Calculated properties

Na3VO4·3H2O [R3]
functional: r²SCAN shifted to the HSE06 gap
onset of direct absorption at 1 per μm: 5.73 eV
calculated onset above band gap: 0.02 eV
onset of direct absorption at 10 per μm: 5.76 eV
direct absorption at 589 nm: 0.00 per μm
efficiency of an ideal solar cell 0.5 μm thick by direct absorption: 0.0 %